First-principles data

Within r2SCAN, a Ni-on-Rh substitution (11-fold site) in SrRh₆Sb₃As in P-6m2 (1/18 substitution) is found to have a lattice parameter a of 7.511 angstrom, a lattice constant c of 3.979 angstrom, a mean dopant-site bond length (CN = 11) of 2.836 angstrom and a ΔV/V (per-atom volumes) of -0.363 %.
Pd4NiIn5 in P4/mmm was studied in r2SCAN, where its density of electronic states g(E) within roughly 0.2 eV on either side of the Fermi level equals 0.333 states/eV per atom.
the Mo₂Ni(101) surface in I4/mcm (9.2 Å thick film) was studied in LDA, where its WF equals 4.86 eV.
The (11-20) surface of VMo2C2 in R-3m (8.9 Å film) was studied in HSE06, where its density of electronic states g(E) within roughly 0.2 eV on either side of the Fermi level equals 0.437 states/eV per atom.
the Ni₈Cu(110) surface in I4/mmm (15.6 Å thick film) was studied in PBEsol, where its net magnetization equals 0.55 μB per atom.
PdCuAg5Au in Fmm2 was studied in r2SCAN (remark: doubtful), where its density of electronic states g(E) within roughly 0.4 eV on either side of the Fermi level equals 0.301 states/eV per atom.
Within optPBE-vdW, a Te-on-Se substitution (6-fold site) in Sc₆ZrSe₈ in I4/mmm (1/16 substitution) is found to have a substitution energy of 1.36 eV.
Within HSE06, As substituting for S in WSTe in F-43m (1 in 16) (remark: doubtful: the cells may differ in a second way, such as a distortion that only some of them made, so their differences needn't come from the stated change) is found to have a density of electronic states g(E) within roughly 0.4 eV on either side of the Fermi level of 0.379 states/eV per atom.
Pd14ZnAl in P4/mmm was studied in r2SCAN, where its lattice parameter a equals 5.525 angstrom and its lattice constant c equals 7.735 angstrom.
A Pt-on-Ni substitution in HfTiNi₄ in F-43m (1/16 substitution) was studied in LDA, where its density of electronic states g(E) within roughly 0.4 eV on either side of the Fermi level equals 1.111 states/eV per atom.
the orthorhombic BiFeO₃(100) surface (5.5 Å thick film) was studied in HSE06 (remark: not the ground state), where its calculated band gap equals 2.38 eV.
Ga₃B₂NP₄ in R3m was studied in PBEsol, where its lowest Γ-point phonon frequency excluding acoustic modes (imaginary reported as negative) equals 67.77 cm-1.
Cs₂CuAuCl₆ in I4/mmm was studied in r²SCAN+SOC, where its atomic volume equals 28.3 Å^3/atom.
BaSrPbV₂O₈ in R3m was studied in GAM, where its atomic volume equals 15.9 Å^3/atom.
P substituting for O in Sr2OBr2 in Ibam (1 in 6) was studied in mTASK, where its net spin magnetic moment per cell equals 0.991 μ_B.
Within WC, SnSiO₄ in C222₁ (remark: doubtful: it includes the strain energy of another functional's geometry) is found to have a formation energy from the elements of -2.05 eV/atom.
A slab model of the (0001) surface of Cu₂Sn₃ (thickness ~13 Å, Sb replacing the outermost Sn atoms) was studied in r2SCAN, where its density of electronic states g(E) within roughly 0.2 eV on either side of the Fermi level equals 0.383 states/eV per atom.
the LaPdGeN(100) surface in P4/nmm (5.9 Å thick film) was studied in vdW-DF-cx (remark: doubtful: it includes the strain energy of another functional's geometry), where its surface energy per unit area equals 1.39 J m⁻².
Within HSE06+BSE, InSiO₃ in P-31m is found to have a reflectance (589 nm) of 11.16 % and a n at 589 nm of 2.003.
In₂Ga₂As₃Sb in Cm was studied in SevenNet-l3i5 (machine-learned potential), where its modulus of rigidity (Hill average) equals 20.35 GPa, its polycrystalline Young's modulus (Hill) equals 53.20 GPa, its Poisson's ratio (Voigt–Reuss–Hill average) equals 0.307, its theoretical Vickers hardness (H_v, empirical model) equals 3.073 GPa, its longitudinal sound speed in the polycrystalline material equals 3.736 km/s and its transverse wave speed c_T in a polycrystalline solid equals 1.971 km/s.
Within PBEsol, a Pb-on-Ga substitution (4-fold site) in KGa₃ in F222 (1/18 substitution) is found to have a substitution energy of 1.08 eV.
Within HSE06, the (10-11) surface of Na2Li2PbSb2 in R-3m (8.4 Å film) is found to have a calculated E_g (direct) of 0.911 eV.
AgHS in Aem2 was studied in r²SCAN+D3(BJ) (remark: doubtful), where its hole effective mass (harmonic mean over directions) equals 0.511 m₀.
MgYAuCu in F-43m was studied in PBEsol, where its elastic stiffness constant C44 equals 21.25 GPa, its Poisson's ratio (Voigt–Reuss–Hill average) equals 0.388, its longitudinal sound speed in the polycrystalline material equals 3.740 km/s, its transverse wave speed c_T in a polycrystalline solid equals 1.597 km/s and its Debye characteristic temperature from elastic data equals 201.7 K.